Within DFT (r2SCAN), a neutral O vacancy in Ir2InO6 (space group P-31m) (27-atom cell) is found to have an average outward displacement of the defect's nearest neighbors of -0.358 angstrom and a maximum host-atom displacement of 0.786 angstrom.